{"formula": "Ga2 Ir1 La5(010)", "sg": "Pbam, no. 55", "case": "t_film = 18.1 Å", "xc": "r2SCAN+SOC", "remark": "doubtful: it includes the strain energy of another functional's geometry", "γ_surf [J/m^2]": 0.84}
{"formula": "orthorhombic lanthanum gallate", "xc": "vdW-DF-cx", "calculated widest gap in the density of states around EF [eV]": 3.591, "calculated HOMO-LUMO energy gap ΔEHL [eV]": 3.591, "experiment": "band gap = 4.4 eV (orthorhombic perovskite)"}
{"formula": "Sc1 Se2 Y1(101̄0)", "sg": "P3̄m1, no. 164", "case": "t_film = 9.9 Å", "xc": "DFT (r2SCAN)", "remark": "doubtful", "electronic DOS in a window of about ±0.2 eV centered on the Fermi energy [states/eV per atom]": 0.664}
{"formula": "CaPtAl2", "sg": "R3m", "xc": "hybrid DFT (HSE06)", "electronic DOS in a window of about ±0.4 eV centered on the Fermi energy [states/eV per atom]": 0.325}